{"compound": "amorphous InGaZnO4 of low density (5.53 g/cm³)", "system": "In atom (bonded to 5 O; 3.04 Å from the defect) at an O vacancy (charge 0; the missing O was bonded to 3 In and 1 Ga; nearest metals In at 2.2 Å, Ga at 2.2 Å, In at 2.4 Å, In at 2.8 Å and In at 3.0 Å)", "method": "HSE06 on r2SCAN geometries", "remark": "such values missed their lab check, which had only other elements; a learned potential made the glass; the sign means little, as η is near 1", "quadrupole coupling C_Q of ¹¹⁵In [MHz]": -79}